Simulation summary

Within DFT-r2SCAN, hexagonal Ni<sub>7</sub>Ge (P-6m2, hexagonal) is found to have a log moment slope with log volume of 1.56 and a hydrostatic bulk modulus of 208 GPa. tetragonal Fe<sub>3</sub>VSe<sub>4</sub> (P-4, tetragonal) was studied in DFT-r2SCAN, where its net moment equals 0.00 μB/atom. Within r2SCAN shifted to the HSE06 gap, trigonal NaTl<sub>3</sub>(SeO<sub>4</sub>)<sub>2</sub> (P-3m1, trigonal) is found to have a refractive index at 589 nm (across c) of 1.96 and a refractive index at 589 nm (along c) of 2.00. Within r2SCAN+U+rVV10, monoclinic CsFeI<sub>4</sub> (P2<sub>1</sub>/c, monoclinic) is found to have an elastic constant (C46) of 0.6 GPa. Within r2SCAN+rVV10, orthorhombic K<sub>4</sub>OBrCl (Cmcm, orthorhombic) is found to have an electron mass (along c) of 0.44 m_e, an electron mass (along a) of 0.44 m_e and an electron mass (along b) of 0.51 m_e. Within DFT-r2SCAN, monoclinic Sr<sub>2</sub>Te<sub>3</sub>O<sub>8</sub> (C2/c, monoclinic) is found to have a mean Bader charge (Sr) of 1.67 e, a mean Bader charge (Te) of 2.31 e and a mean Bader charge (O) of -1.29 e. rhombohedral Bi<sub>2</sub>Se<sub>2</sub>S (R-3m, rhombohedral) was studied in r2SCAN+rVV10, where its gap slope with pressure equals -141 meV/GPa, its calculated gap slope with log volume equals 4.39 eV, its calculated least direct gap slope with log volume equals 4.39 eV and its hydrostatic bulk modulus equals 31.1 GPa. Within r2SCAN+rVV10, K8H3Br4Cl (R-3m) is found to have a quadrupole coupling size (Cl) of 2.17 MHz and a highest NQR line (Cl) of 1.08 MHz.